First-principles data

crystal & symmetry & functional & remark & E$_{f}$ [eV/atom] \\
\hline
Hf3V2N5 & Immm & DFT (PBEsol) & - & -1.62 \\
PtAg$_{3}$Sn$_{4}$ & P2/m & DFT (PBEsol) & - & -0.16 \\
LaAgAl3 & I4mm & SevenNet-0 (machine-learned potential) & - & -0.44 \\
NbZrTi$_{2}$Si$_{4}$ & Pmmm & DFT (PBEsol) & - & -0.55 \\
Ag2PbSiS4 & C2/m & r2SCAN meta-GGA & doubtful: it includes the strain energy of another functional's geometry & -0.27 \\
Pd$_{3}$HgC & Pm-3m & DFT (PBE) & - & 0.12 \\
LaNiLi & P-62m & DFT (PBE) & - & -0.18 \\
GeSi$_{5}$ & P3m1 & DFT (PBE) & - & 0.01 \\